Al8 Ir1 Rh2 in P1, no. 1, neutral V$_{\mathrm{Al}}$ center (site 6 of 8), supercell of 33 atoms
functional: PBEsol+DMFT
max. long-lived d moment (PM state): 0.041 Bohr magnetons
largest equal-time local magnetic moment of any d shell: 1.119 Bohr magnetons

Mg1 Ni2 O4 in I4$_{1}$/amd, no. 141
functional: PBEsol+DMFT
max. long-lived d moment (PM state): 0.977 Bohr magnetons
largest equal-time local magnetic moment of any d shell: 1.347 Bohr magnetons

S5 Se3 V2 W2 in P3m1, no. 156, Al$_{\mathrm{W}}$ center (site 2 of 2), 1 out of 6
functional: PBEsol+DMFT
max. long-lived d moment (PM state): 0.600 Bohr magnetons
largest equal-time local magnetic moment of any d shell: 1.868 Bohr magnetons

ScCoPdAl in F-43m, (110) surface, 6.5 Å film
functional: PBEsol+DMFT
max. long-lived d moment (PM state): 0.417 Bohr magnetons
largest equal-time local magnetic moment of any d shell: 1.472 Bohr magnetons
QP mass enhancement: 1.311

Cr3 Ta4 in Cmmm, no. 65, W$_{\mathrm{Ta}}$ center (15-fold site), 1 out of 16
functional: PBEsol+DMFT
max. long-lived d moment (PM state): 0.210 Bohr magnetons
largest equal-time local magnetic moment of any d shell: 1.988 Bohr magnetons

Mn1 Pt8 in I4/mmm, no. 139
functional: PBEsol+DMFT
max. long-lived d moment (PM state): 3.895 Bohr magnetons
largest equal-time local magnetic moment of any d shell: 4.008 Bohr magnetons

Nb2 Ti1 V1 in F-43m, no. 216
functional: PBEsol+DMFT
max. long-lived d moment (PM state): 0.929 Bohr magnetons
largest equal-time local magnetic moment of any d shell: 2.118 Bohr magnetons
QP mass enhancement: 1.444

Hf1 N5 Ti5 in C2/m, no. 12, Zr$_{\mathrm{Ti}}$ center (site 1 of 3), 10% Zr doping
functional: PBEsol+DMFT
max. long-lived d moment (PM state): 0.159 Bohr magnetons
largest equal-time local magnetic moment of any d shell: 1.527 Bohr magnetons

Sr3Ti2RhO9 in P-3m1
functional: PBEsol+DMFT
max. long-lived d moment (PM state): 0.676 Bohr magnetons
largest equal-time local magnetic moment of any d shell: 1.389 Bohr magnetons

N1 Ti3 Zn3 in Fd-3m, no. 227, Cd$_{\mathrm{Zn}}$ center (12-fold site), 1 out of 12
functional: PBEsol+DMFT
max. long-lived d moment (PM state): 0.256 Bohr magnetons
largest equal-time local magnetic moment of any d shell: 1.640 Bohr magnetons

Mg14 Mn1 Y1 in P-6m2, no. 187, neutral V$_{\mathrm{Mg}}$ center (next to 10 Mg and 2 Y), supercell of 32 atoms
functional: PBEsol+DMFT
max. long-lived d moment (PM state): 3.393 Bohr magnetons
largest equal-time local magnetic moment of any d shell: 3.497 Bohr magnetons

Ni4 P2 Zr1 in P4$_{2}$/mnm, no. 136, (001) face, slab thickness = 3.5 Å
functional: PBEsol+DMFT
max. long-lived d moment (PM state): 0.123 Bohr magnetons
largest equal-time local magnetic moment of any d shell: 0.996 Bohr magnetons
QP mass enhancement: 1.483

Co2 Fe1 Ge1 in Fm-3m, no. 225
functional: PBEsol+DMFT
max. long-lived d moment (PM state): 2.536 Bohr magnetons
largest equal-time local magnetic moment of any d shell: 2.733 Bohr magnetons

beta-RuP$_{4}$
functional: PBEsol+DMFT
max. long-lived d moment (PM state): 0.000 Bohr magnetons
largest equal-time local magnetic moment of any d shell: 1.343 Bohr magnetons

NiAg7 in Fmmm
functional: PBEsol+DMFT
max. long-lived d moment (PM state): 0.402 Bohr magnetons
largest equal-time local magnetic moment of any d shell: 0.990 Bohr magnetons
QP mass enhancement: 1.733

Cr1 Cu3 Pd3 in P6$_{3}$/m, no. 176
functional: PBEsol+DMFT
remark: not the ground state
max. long-lived d moment (PM state): 4.124 Bohr magnetons
largest equal-time local magnetic moment of any d shell: 4.239 Bohr magnetons